DFT results

When BaHg2Tl [Fm-3m] (treated as non-magnetic) is calculated with r2SCAN, the calculated electronic band gap is 0.0 eV.